At the r2SCAN+rVV10 level, the reaction Hf(OtBu)4 → C16H35HfO4* + H* (by C-H scission; Hf(OtBu)4 = tetrakis(tert-butoxo)hafnium) at a full inhibitor layer of (dimethylamino)trimethylsilane (bound by SiMe3(NMe2) → SiC5H14N* + ½ H2; 2.0 per nm²), less one molecule per cell, on bare W(110) surface (in-plane cell area 1.48 nm²) shows a C–H distance between the reacting atoms in the transition state of 1.51 angstrom, a H–W distance between the reacting atoms in the transition state of 1.82 angstrom and a C–W distance between the reacting atoms in the transition state of 2.43 angstrom.
According to r2SCAN+rVV10, the reaction Ru(tmm)(CO)3 → C7H5O3Ru* + H* (by C-H scission; Ru(tmm)(CO)3 = tricarbonyl(trimethylenemethane)ruthenium) at a full inhibitor layer of pivalic acid (bound by tBuCOOH → C5H9O2* + ½ H2; 3.8 per nm²) on bare Ru(0001) surface (in-plane cell area 1.57 nm²) (remark: the inhibitors move aside, over an unknown barrier) has a C–H distance between the reacting atoms in the transition state of 1.53 angstrom, a H–Ru distance between the reacting atoms in the transition state of 1.65 angstrom and a C–Ru distance between the reacting atoms in the transition state of 2.07 angstrom.